Simulation summary

compound	symmetry	system	functional	remark	result
N-covered Mo(211) at a coverage of 16.5 N atoms/nm², starting from the clean surface	-	reaction N(g) → N(surface), 0.97 nm² surface cell	RPBE//r2SCAN+rVV10	r2SCAN+rVV10 missed its lab check; a rebuilt layer, which a real surface needn't reach; its electronic state is in doubt; r2SCAN+rVV10's magnetism here may be an artefact	mean reaction energy between zero coverage and this coverage -5.83 eV
CoSi2 (cobalt disilicide)	No. 225	gallium-for-cobalt substitution, chemical potentials bounded by the elemental phases or spontaneous vacancy formation, competing compounds not considered	optB86b-vdW on r2SCAN geometries	not checked against measurements	solution energy of Ga under Co-rich conditions, relative to bulk Ga 2.32 eV; solution energy of Ga under Si-rich conditions, relative to bulk Ga 0.98 eV
GaAlSb2	P-4m2	W on Al's site, an ordered alloy	HSE06	-	zero-phonon line for hole capture in charge state 0 0.61 eV; dFC (hole capture, initial charge state 0) 0.06 eV; luminescence peak if a centre of charge 0 captures a hole radiatively 0.54 eV; full width at half maximum of the emission band at 300 K for hole capture at charge 0 0.14 eV
regular O atom (as a self-trapping site) near the interface of amorphous HfO2 on amorphous In3GaZn2O8	-	distance to interface 1 = 1.3 Å, in a-In3GaZn2O8, nearest neighbors 1 × Hf, 2 × In	HSE06	one site in one model; this method missed its lab check	defect effective U parameter centered on charge state +1 -0.47 eV
adsorbate-free W(110)	-	gain peak (mostly the C-H stretch of CH3 bonded to N; the higher in wavenumber of 2 such) in the infrared difference spectrum (after less before, reacting groups only, field normal to the surface, 20 cm-1 line width) of the step SiMe3(NMe2) → SiMe3* + NMe2*, cell area 1.1 nm²	r2SCAN+rVV10	such values missed their lab check in r2SCAN+rVV10; the product may have lower forms	harmonic frequency 2979 1/cm
alpha-Al2O3	R-3c	interstitial Pt, net spin 1 μB at charge -1 and 0 μB at charge -2, in a metastable form at charge -2	HISS	one charge is never the lowest (negative U)	offset ΔQ of the potential energy curve minima for charge states -1 and -2 4.71 amu^½ Å; maximum displacement of any atom between the q = -1 and q = -2 geometries 0.59 angstrom
reaction of gaseous MoBr4 with 12 SiH2Cl2(g) to give solid MoSi2, 8 SiHCl3(g), 2 SiBr2(g) and 8 H2(g)	-	-	r2SCAN+rVV10//rev-vdW-DF2	this method missed its lab check, putting depositions too far uphill	ZPE-uncorrected reaction energy (electronic energies only) -0.83 eV; reaction free energy ΔG(T = 200 °C, pi = 1 bar for each gas) -3.34 eV; reaction free energy ΔG(T = 300 °C, pi = 1 bar for each gas) -3.78 eV; reaction free energy ΔG(T = 400 °C, pi = 1 bar for each gas) -4.24 eV
zinc-blende InP	F-43m	vacancy of P next to interstitial H, charge +1, spin 1/2, about Cs symmetry, nucleus: P with 4 In at 2.55 to 2.60 Å, 2.6 Å from the atom with the most spin	HSE06	this charge is never the stable one; the isotropic part lacks core polarization	³¹P Fermi contact hyperfine constant 96.9 MHz; b(³¹P) (A∥ = a + 2b) 13.2 MHz
3C-carborundum	No. 216	platinum-for-silicon substitution, 3C polytype, charge 0, spin 1, about Cs symmetry, nucleus: C with 3 Si at 1.84 to 1.88 Å and 1 Pt at 2.04 Å, 2.04 Å from the atom with the most spin, mean of 2 alike	HSE06	the ground state is unsure	isotropic ¹³C hyperfine coupling constant 9.68 MHz; ¹³C anisotropic hyperfine parameter b (A∥ = a + 2b) 7.79 MHz; local spin population from Voronoi analysis 0.198 electrons; s-orbital spin population in the atom's PAW sphere 0.006 electrons; p-projected spin magnetization within the atom's PAW sphere 0.096 electrons
p(2×2)-O on Ru(0001) at a quarter monolayer in hcp hollows	-	band of the bend of CH bonded to two C and Ru (mixed with the C-C stretch of CH bonded to two C and Ru; the 4th highest in wavenumber of 7 such; 6 modes per cell) at the reacting site after the step RuCp2 → Ru(C5H5)* + C5H5*, cell area 1.0 nm²	r2SCAN+rVV10	such values missed their lab check in r2SCAN+rVV10; the product may have lower forms	intensity-weighted average harmonic wavenumber 1037 1/cm
monoclinic hafnium(IV) oxide	No. 14	nitrogen-for-oxygen substitution neighboring an oxygen vacancy, on O bonded to 4 Hf at 2.20 Å on average and O bonded to 3 Hf at 2.08 Å on average, magnetization 1 μB per cell at charge 0 and 0 μB per cell at charge -1, not the lowest-energy form at charge -1	HSE06	the host also self-traps holes; such values missed their lab check	full width at half maximum of the emission band at 0 K for hole capture at charge -1 0.48 eV
protonolysis reaction NbHF4(g) + H2(g) → NbH2F3(g) + HF(g)	-	-	transition-state theory with Eckart tunneling on PW6B95-D3(BJ)//ωB97X-D3(BJ)	the same calculation in ωB97M-V missed its lab check on rates	log₁₀ of the rate coefficient in cm³ molecule⁻¹ s⁻¹ at 100 °C in the high-pressure limit -33.2; log₁₀ of the rate coefficient in cm³ molecule⁻¹ s⁻¹ at 200 °C in the high-pressure limit -28.7; log₁₀ of the rate coefficient in cm³ molecule⁻¹ s⁻¹ at 300 °C in the high-pressure limit -25.7; log₁₀ of the rate coefficient in cm³ molecule⁻¹ s⁻¹ at 400 °C in the high-pressure limit -23.6
amorphous In-Ga-Zn oxide (In:Ga:Zn = 1:3:6)	-	O atom (bonded to 1 In, 2 Ga and 1 Zn; 3.97 Å from the defect) at interstitial H (charge +1; as a hydroxyl; nearest metals Zn at 2.4 Å, Zn at 2.4 Å, Zn at 2.5 Å, In at 2.8 Å and Ga at 2.8 Å)	r2SCAN	not checked against measurements; a learned potential made the glass; includes a lasting rearrangement of the glass; without the cell's charged background, about 0.2 eV higher per unit of positive charge; with the core hole its sign may differ	initial-state O 1s core-level shift (CLS) from the mean O binding energy in the defect-free film 0.86 eV; initial-state O 1s core-level shift (CLS) from the same atom's binding energy in the pristine structure 0.42 eV
diffusion of the interstitial O along the coincidence interface of tetragonal MoSi2(110) with two sheets of graphene	-	cell matching 4:13, misorientation 13.9°, strain on graphene 2.1%/1.8%	r2SCAN+rVV10	the same calculation in r2SCAN missed its lab check; an idealized interface	energy change on moving the defect from bulk MoSi2 to the boundary (negative if energetically favourable) -4.37 eV
amorphous indium gallium oxide with an atomic In:Ga ratio of 2:1	-	nearest metal to an H on metal at an O vacancy holding one H (charge +1)	LAK ΔSCF on r2SCAN geometries	not checked against measurements; a learned potential made the glass; some sites include a lasting rearrangement of the glass	1σ spread of the In 3d core-level binding-energy shift over 10 sites where that atom is In 0.25 eV
hydroxylated (101) face of α-cristobalite SiO2 with 4.9 OH nm⁻² present as single silanols	-	band of the antisymmetric deformation of CH3 bonded to O (2 modes per cell) at the reacting site after the step O-H* + Hf(MeCp)2Me(OMe) → O-Hf(MeCp)Me(OMe)* + MeCpH, cell area 1.6 nm²	r2SCAN+rVV10	such values missed their lab check in r2SCAN+rVV10; the product may have lower forms	minimum harmonic wavenumber among the band's modes 1481 1/cm; max. harmonic freq. in the band 1488 1/cm
bare wurtzite ZnO(10-10)	-	ordered monolayer of the thiol C6H6S (R-SH → RS* + H*, R = phenyl, H* on a surface anion), 2.98 molecules per nm², 1 per cell	optB88-vdW on rev-vdW-DF2 geometries	this kind of calculation missed its lab check; such changes were mostly too negative	surface-dipole contribution to the work function change on coating (vacuum-level step, no band bending) -0.68 eV
reaction IrCl(CO)3* → IrCl(CO)2* + CO* on Si-terminated IrSi(011) (axes b < a < c) precovered with 3.8 N(CH3)2 per nm²	-	surface cell area 1.57 nm²	RPBE//rev-vdW-DF2	the saddle has no imaginary mode on a rigid slab; it binds differently on the clean surface; the top lies below the separated reactants or products	ΔEa,app (covered − clean), with gas-phase reference states 2.00 eV
Al7 B1 N8	No. 8	silver-for-aluminum substitution, at the 4b lattice site of an ordered alloy, with 4 nitrogen neighbours averaging 1.90 Å from the site, atoms exchanged with the pure elemental phases	HSE06	not checked against measurements	formation energy with the Fermi level at midgap 6.83 eV; ground-state defect charge for EF − EV = Eg/2 -2 e; formation energy E_f of the defect with charge +3 for a Fermi level at the top of the valence band 5.33 eV; formation energy E_f of the defect with charge +2 for a Fermi level at the top of the valence band 5.50 eV; formation energy E_f of the defect with charge 0 for a Fermi level at the top of the valence band 7.98 eV; formation energy E_f of the defect with charge -1 for a Fermi level at the top of the valence band 9.67 eV
reaction Rh(CH2CHCHCH2)(Cp)* + O* → Rh(cyclo[CCHCHCHCH])(CH2CHCHCH2)* + OH* on Rh(111) precovered with 10.2 O per nm²	-	surface cell area 1.57 nm²	harmonic transition-state theory on RPBE//rev-vdW-DF2	an adsorbate's ring lies on the surface, and has nearly left its metal; the barrier may be too high, as the path starts above the reactants' lowest state; may be too fast, as any rise to the separated fragments isn't counted	log₁₀(k1/s⁻¹), forward step, per site with θ = 1 for each adsorbed reactant, T = 200 °C 10.4; log₁₀(k1/s⁻¹), forward step, per site with θ = 1 for each adsorbed reactant, T = 300 °C 11.1; log₁₀(k1/s⁻¹), forward step, per site with θ = 1 for each adsorbed reactant, T = 400 °C 11.5
bare Ir(111)	-	band of the rock of CH3 bonded to Si (mixed with the antisymmetric Si-C stretch of CH3 bonded to Si; the 2nd highest in wavenumber of 3 such; 2 modes per cell) at the reacting site before the step SiMe3* → SiMe2* + Me* (earlier: SiMe3(NMe2) dissociates at its bond to NMe2), 1.0 nm² cell	r2SCAN+rVV10	not checked against measurements	infrared intensity per cell for polarization perpendicular to the surface 0.1 km/mol
Ta2N (tantalum heminitride)	No. 162	zinc diffusion via vacancies, substitutional on the Ta site, paired with V_Ta	optB86b-vdW on r2SCAN geometries	the same calculation in r2SCAN missed its lab check	Q at fixed vacancy concentration 3.30 eV
Ge(110), with one H on each top Ge atom, after adsorbing 8.8 O per nm²	-	reaction H2O(g) → O(surface) + H2(g), 1.36 nm² cell	HSE06//r2SCAN+rVV10	r2SCAN+rVV10 missed its lab check on metals	mean reaction energy between zero coverage and this coverage -0.02 eV
Ti5Si3 (pentatitanium trisilicide)	No. 193	fluorine trapped by the silicon vacancy, nearest neighbors of F: 3 Ti	r2SCAN	-	smallest ħω of the three localized F modes in a rigid host lattice 29 meV; second-lowest of the three local vibrational mode energies of F (host atoms fixed) 32 meV; energy of the highest of the three local vibrational modes of F in a frozen host lattice 34 meV